Simulation summary

the gas-phase dissociative ionization e⁻ + EtOH → CH3CHOH + H⁺ + 2 e⁻, parent molecule: ethanol | B2GP-PLYP-D3(BJ)//ωB97X-D3(BJ) (remark: this method's mean absolute error is over its lab check's limit) | thermochemical threshold at 0 K 17.49 eV
ion-pair production in the gas phase (e + WOS → WS⁺ + O⁻ + e) | r²SCAN-D4//ωB97X-D3(BJ) (remark: not checked against measurements; a ground state's spin is unsure) | thermochemical threshold at 0 K 13.26 eV
gas-phase dissociative electron attachment e⁻ + AlH2(OEt) → AlH(OEt) + H⁻ | r²SCAN-D4//ωB97X-D3(BJ) (remark: not checked against measurements) | thermochemical threshold at 0 K 2.72 eV
gas-phase dissociative ionization e⁻ + SiHEt3 → SiEt3 + H⁺ + 2 e⁻ | ωB97M-V//ωB97X-D3(BJ) (remark: not checked against measurements) | thermochemical threshold at 0 K 17.50 eV
ionizing collision of an electron with a free PI3 molecule producing PI2 + I⁺ + 2e | PBE0-D3(BJ)//ωB97X-D3(BJ) (remark: not checked against measurements) | thermochemical threshold at 0 K 12.25 eV
gas-phase dissociative ionization e⁻ + WO2Me → W(O)Me⁺ + O + 2 e⁻ | ωB97M-V//ωB97X-D3(BJ) (remark: not checked against measurements) | thermochemical threshold at 0 K 14.88 eV
gas-phase ion-pair formation e⁻ + ZrCpMe → ZrCp⁺ + CH3⁻ + e⁻ | r²SCAN-D4//ωB97X-D3(BJ) (remark: not checked against measurements) | thermochemical threshold at 0 K 8.46 eV
gas-phase ion-pair formation e⁻ + BMe(OEt) → BMe⁺ + OEt⁻ + e⁻ | ωB97M-V//ωB97X-D3(BJ) (remark: not checked against measurements) | thermochemical threshold at 0 K 11.76 eV
ionizing collision of an electron with a free PtS molecule yielding Pt + S⁺ + 2e | CCSD(T)//ωB97X-D3(BJ) (remark: not checked against measurements; includes a large, rough spin-orbit shift; a ground state's spin is unsure) | thermochemical threshold at 0 K 14.25 eV
gas-phase dissociative electron attachment e⁻ + Zn(OH)(iPr-amd) → Zn(iPr-amd)⁻ + OH, iPr-amd: N,N'-diisopropylacetamidinato | PBE0-D3(BJ)//ωB97X-D3(BJ) (remark: not checked against measurements) | thermochemical threshold at 0 K 3.20 eV
gas-phase dissociative ionization e⁻ + LaMe → La⁺ + CH3 + 2 e⁻ | B2GP-PLYP-D3(BJ)//ωB97X-D3(BJ) (remark: not checked against measurements; an atom's spin-orbit lowering may be too small) | thermochemical threshold at 0 K 8.26 eV
gas-phase electron–PtCl2 collision process yielding the PtCl⁺ fragment ion, a neutral Cl atom and 2 free electrons | B2GP-PLYP-D3(BJ)//ωB97X-D3(BJ) (remark: not checked against measurements) | thermochemical threshold at 0 K 13.03 eV